Simulation summary

orthorhombic HfZrTi2N4 [Pmm2]
functional: SevenNet-l3i5 (machine-learned potential)
remark: without LO-TO splitting
highest-frequency Γ mode without LO–TO splitting: 745 1/cm

orthorhombic Ag2ScF5 [Immm], at 1.5 GPa
functional: PBEsol
calculated minimum direct band gap: 1.497 eV

fcc Au
functional: r²SCAN
lattice constant a: 4.127 Å
ρ_calc: 18.61 g/cc
nearest-neighbor distance averaged over all atoms: 2.918 Å
smallest separation between any gold atom and another atom: 2.918 Å
expt.: a = 4.079 Å (fcc, 298 K, X-ray diffraction), density 19.32 g/cm³ (fcc, 273 K)

NaCl-type BaTe, -0.75% biaxial strain in the (001) plane
functional: RS-DDH
calculated minimum direct band gap: 2.915 eV